Q: What does r2SCAN give for Cs2MgSiO4 [Cmc21]?
A: The density is 4.22 g/cm³, the energy above competing phases is 19 meV/atom and the cohesive energy is 5.01 eV/atom.